Formula, Symmetry, Functional, max. Gamma-point phonon frequency (incl. LO/TO splitting) [cm-1]
Ba2SrIrO6, "C2/m, no. 12", "r2SCAN, with HSE06's ε∞", 755
CaNdNiTaO6, P-1, "r2SCAN+U, with HSE06's ε∞", 777
FeSi22O44(PO4), "P1, no. 1", "r2SCAN, with HSE06's ε∞", 1259